DFT results

HSE06 on r2SCAN geometries gives a Zn atom (bonded to 4 O; 3.60 Å from the defect) at an O vacancy (charge +2; the missing O was bonded to 2 In and 2 Zn; nearest metals Zn at 2.2 Å, In at 2.5 Å, Zn at 2.6 Å, In at 2.6 Å and Zn at 3.3 Å) in amorphous ternary oxide containing indium and zinc in a mole ratio of 1 to 2 (remark: such values missed their lab check; a learned potential made the glass) a ⁶⁷Zn quadrupolar coupling constant C_Q of 25.9 MHz.
r2SCAN predicts that an O atom (bonded to 1 In and 2 Ga; 3.87 Å from the defect) at an O vacancy (charge 0; the missing O was bonded to 3 Ga; nearest metals Ga at 1.4 Å, Ga at 1.6 Å, Ga at 2.8 Å, Ga at 3.2 Å and Ga at 3.4 Å) in amorphous ternary oxide containing indium and gallium in a mole ratio of 1 to 5 (remark: not checked against measurements; a learned potential made the glass; with the core hole its sign may differ) has an initial-state O 1s core-level shift (CLS) from the mean O binding energy in the defect-free film of -0.19 eV and an initial-state ΔBE(O 1s) vs. the same atom without the defect of -0.03 eV.